In2NCl (space group No. 160) by PET-OMAD-S+D3(BJ) (machine-learned potential) → lowest optical phonon at the zone centre (negative if imaginary) -33.33 cm⁻¹
V2CN (space group No. 123), (110) in-plane biaxial strain of -2.4%, no out-of-plane cell relaxation by PBE → mean distance to the nearest neighbour 2.019 Å, shortest distance from N to its first shell of neighbours 2.019 Å, longest distance from N to its first shell of neighbours 2.068 Å